Simulation summary

r2SCAN run on amorphous InGaZnO4 with a low mass density of 5.53 g cm⁻³, O atom (bonded to 1 In, 1 Ga and 1 Zn; 3.21 Å from the defect) at an O vacancy holding two H (charge +2; as one H on metal and a hydroxyl; the missing O was bonded to 2 In and 2 Zn; nearest metals In at 1.9 Å, In at 2.1 Å, Zn at 2.4 Å, Zn at 3.1 Å and Ga at 3.6 Å) (remark: such values missed their lab check; a learned potential made the glass; the sign means little, as η is near 1) finished: nuclear quadrupole coupling constant C_Q of ¹⁷O = -3.66 MHz, electric field gradient asymmetry parameter = 0.96